Computed values

* a-SiO2 (normal density, bond-switching model), one Kr atom, at the bottleneck of one simulation cell, within a ring of 7 Si and 7 O, centered 2.3 Å from the nearest atom of the unperturbed glass, shortest contact Kr···O 2.68 Å: transition-state theory on r2SCAN+rVV10 (remark: this method missed its lab check on average over such films; the glass is a bond-switching model; uncertain by an order of magnitude or more; this model of silica is too open, and so too permeable) log10 P at 25 °C for that cell (dilute-gas permeability P in mol/(m·s·Pa)) -40.1, log10 P at 200 °C for that cell (dilute-gas permeability P in mol/(m·s·Pa)) -30.6, log10 P at 400 °C for that cell (dilute-gas permeability P in mol/(m·s·Pa)) -25.8, log10 P at 900 °C for that cell (dilute-gas permeability P in mol/(m·s·Pa)) -20.9